Simulation summary

crystal; space group; functional; remark; result
La2InO2; I4/mmm, no. 139; r2SCAN+rVV10; -; magnetic moment 0.00 μB per atom
Zr2Co3Sn2; Pn-3m; r²SCAN; the magnetic order is undecided; magnetic moment 0.40 μB per atom
WOsIr2; Cmcm, no. 63; r²SCAN; -; "spin polarisation of the current, negative for the minority spin 0.00 %; lowest plasma frequency of any direction 4.30 eV; highest plasma frequency of any direction 4.69 eV; resistivity times mean free path 14.1 10⁻¹⁶ Ω m²; resistivity times mean free path, along the best axis 12.5 10⁻¹⁶ Ω m²; resistivity times mean free path, along the worst axis 16.0 10⁻¹⁶ Ω m²"
Sr11P6O2; C2, no. 5; r²SCAN; -; formation energy -1.59 eV per atom